{"compound": "Ac2MgIrO6", "space_group": "P21/c", "method": "r2SCAN", "plasma frequency ωp [eV]": 0.46, "root mean square (RMS) electron velocity on the Fermi surface [×10⁵ m/s]": 0.98, "ρ0λ product [×10⁻¹⁶ Ω m²]": 241, "minimum plasma energy ħω_p [eV]": 0.43, "Drude plasma energy (maximum over directions) [eV]": 0.49, "ρλ product along the best axis [×10⁻¹⁶ Ω m²]": 205}
{"compound": "Mn2Pd6B", "space_group": "Fm-3m, no. 225", "method": "r2SCAN", "plasma frequency ωp [eV]": 4.59, "root mean square (RMS) electron velocity on the Fermi surface [×10⁵ m/s]": 7.98, "ρ0λ product [×10⁻¹⁶ Ω m²]": 19.3, "spin polarization of the current [%]": 60}
{"compound": "Ni2Pt7", "space_group": "P-31m", "method": "r2SCAN", "plasma frequency ωp [eV]": 5.41, "root mean square (RMS) electron velocity on the Fermi surface [×10⁵ m/s]": 5.01, "ρ0λ product [×10⁻¹⁶ Ω m²]": 9.36, "minimum plasma energy ħω_p [eV]": 3.85, "Drude plasma energy (maximum over directions) [eV]": 6.04, "ρλ product along the best axis [×10⁻¹⁶ Ω m²]": 7.74}
{"compound": "Ba6Pd2Zn", "space_group": "P-31m", "method": "r2SCAN", "plasma frequency ωp [eV]": 1.80, "root mean square (RMS) electron velocity on the Fermi surface [×10⁵ m/s]": 3.48, "ρ0λ product [×10⁻¹⁶ Ω m²]": 54.8, "minimum plasma energy ħω_p [eV]": 1.54, "Drude plasma energy (maximum over directions) [eV]": 2.23, "ρλ product along the best axis [×10⁻¹⁶ Ω m²]": 37.5}